According to PET-OMat-S (machine-learned potential), ordered BaLaIn0.5Ga1.5Al2 in I4mm has a compression modulus of 30 GPa.

According to DFT (PBEsol), CdCs2Br in Cmcm has a compression modulus of 8 GPa.

According to DFT (PBEsol), PbCa3F8 in Pm-3m has a compression modulus of 84 GPa.

According to DFT (PBEsol), MgB2SiO6 in R-3 has a compression modulus of 169 GPa.

According to DFT (PBEsol), KBSiS4 in I-4 has a compression modulus of 42 GPa.

At the rVV10 level, LaCa2N2 in R-3m shows a compression modulus of 48 GPa.

At the MACE-MPA-0 (machine-learned potential) level, NiNb2Si2 in Immm shows a compression modulus of 217 GPa.

According to DFT (PBEsol), Hf3TaAl2C2 in P3m1 has a compression modulus of 159 GPa.